DFT results

compound, case, method, remark, ¹¹⁵In quadrupolar coupling constant C_Q [MHz]
glassy InGaZnO4, "In atom (bonded to 6 O at 2.14 to 2.38 Å), melt-quench model no. 5, without defects", LAK on r²SCAN geometries, "such values missed their lab check, which had only other elements; a learned potential made the glass; the sign means little, as η is near 1", 150